DFT results

Compound	Symmetry	Method	Result	expt.
Mn	P4132	DFT (r2SCAN)	crystallographic density D_x 6.39 g/cm³; formation energy with respect to competing phases 21 meV atom⁻¹; atomization energy per atom 3.21 eV atom⁻¹; density of states at the Fermi level 0.32 per eV per atom	density 7.24 g/cm³ (β, 293 K); Mn (I-43m): cohesive energy 67.2 kcal/mol (heat of sublimation)
CsNdCdTe3	#63	r²SCAN+rVV10	crystallographic density D_x 5.58 g/cm³; formation energy with respect to competing phases -23 meV atom⁻¹	density 5.596 g/cm³ (orthorhombic, calculated from X-ray cell)
Li4Ni3Mn3O12	P-1	r²SCAN+U	crystallographic density D_x 4.52 g/cm³; formation energy with respect to competing phases 47 meV atom⁻¹	-
SnSi23Se48	#5	rev-vdW-DF2	crystallographic density D_x 3.75 g/cm³; formation energy with respect to competing phases 24 meV atom⁻¹	-
Sr2CdSbP	#36	DFT (r2SCAN)	crystallographic density D_x 4.80 g/cm³; formation energy with respect to competing phases 3 meV atom⁻¹; atomization energy per atom 3.18 eV atom⁻¹	-
USbSe4	#12	r²SCAN+rVV10	crystallographic density D_x 6.37 g/cm³; formation energy with respect to competing phases 52 meV atom⁻¹; atomization energy per atom 4.12 eV atom⁻¹	-
BaSrTi2O6	P4/mmm	DFT (r2SCAN)	crystallographic density D_x 5.61 g/cm³; formation energy with respect to competing phases 5 meV atom⁻¹; atomization energy per atom 6.45 eV atom⁻¹	-
Ba3Al2Ge3	Pnma	DFT (r2SCAN)	crystallographic density D_x 4.80 g/cm³; formation energy with respect to competing phases 76 meV atom⁻¹; atomization energy per atom 3.65 eV atom⁻¹; density of states at the Fermi level 0.15 per eV per atom	-
Be8Al8RuSi7N24	#1	DFT (r2SCAN)	crystallographic density D_x 3.49 g/cm³; formation energy with respect to competing phases 92 meV atom⁻¹; atomization energy per atom 5.75 eV atom⁻¹	-
MgGeTeO6	P-31c	r²SCAN+rVV10	crystallographic density D_x 5.53 g/cm³; formation energy with respect to competing phases 2 meV atom⁻¹; atomization energy per atom 4.69 eV atom⁻¹	-
RaNi2Zn	Pmma	DFT (r2SCAN)	crystallographic density D_x 7.82 g/cm³; formation energy with respect to competing phases 96 meV atom⁻¹; atomization energy per atom 3.09 eV atom⁻¹; density of states at the Fermi level 0.59 per eV per atom	-
Mg8Al15OsO32	#166	DFT (r2SCAN)	crystallographic density D_x 4.03 g/cm³; formation energy with respect to competing phases 34 meV atom⁻¹; atomization energy per atom 6.09 eV atom⁻¹	-